r2SCAN+rVV10 predicts that the (001) surface of Ba2Sr2Cu2MgScO5TeSeF (P4/nmm) has an ionisation potential from a semi-local functional of 1.64 eV and an electron affinity E_ea calculated with a semilocal XC functional of 0.04 eV.
r2SCAN+rVV10 predicts that the (001) surface of HgBeO2 (P21) has an ionisation potential from a semi-local functional of 7.18 eV and an electron affinity E_ea calculated with a semilocal XC functional of 5.44 eV.
r2SCAN+rVV10 gives a (100) slab of orthorhombic ordered W0.6Mo0.4O3 (Pnma) an ionisation potential from a semi-local functional of 8.04 eV and an electron affinity E_ea calculated with a semilocal XC functional of 6.17 eV.
r2SCAN+U+rVV10 gives a (0001) slab of trigonal Li2Ni4O5 (P-3m1) (against: water) an ionisation potential from a semi-local functional of 2.98 eV and an electron affinity E_ea calculated with a semilocal XC functional of -0.68 eV.
r2SCAN+rVV10 predicts that a (0001) slab of trigonal Ga2AlGe3As3O18 (P312) has an ionisation potential from a semi-local functional of 9.59 eV and an electron affinity E_ea calculated with a semilocal XC functional of 6.70 eV.
r2SCAN+rVV10 gives a (101) slab of orthorhombic LiF2 (Pnnm) an ionisation potential from a semi-local functional of 9.35 eV and an electron affinity E_ea calculated with a semilocal XC functional of 7.22 eV.
r2SCAN+rVV10 gives the (100) surface of Rb2CaHfO4 (P2/c) an ionisation potential from a semi-local functional of 1.39 eV and an electron affinity E_ea calculated with a semilocal XC functional of -2.78 eV.
r²SCAN predicts that a (001) slab of monoclinic Ba4Sr3O2(O2)5 (C2/m) (remark: the crystal distorts in a learned potential) has an ionisation potential from a semi-local functional of 1.55 eV and an electron affinity E_ea calculated with a semilocal XC functional of -0.85 eV.